{"formula": "amorphous InGaZnO4", "case": "O atom (of a hydroxyl; neighbours Ga at 1.89 Å (which has 5 O), In at 2.08 Å (5 O); H at 1.013 Å; 1.01 Å from the defect) at interstitial H (charge +1; as a hydroxyl; nearest metals Ga at 2.5 Å, In at 2.6 Å, In at 2.7 Å, In at 2.9 Å and Ga at 2.9 Å), spectral broadening 1 eV, measured ZnO peak used as the energy calibration standard", "xc": "r²SCAN with half a core hole", "remark": "such values missed their lab check; a learned potential made the glass; includes a lasting rearrangement of the glass", "oxygen K-edge XAS onset (0.25 Mb cross-section threshold) [eV]": 532.74, "center of mass of the O K-edge XAS spectrum between 528 and 548 eV [eV]": 540.42, "O K-edge NEXAFS peak position (1st of 2) [eV]": 536.1, "photon energy of O K-edge absorption peak 2 of 2 [eV]": 542.2}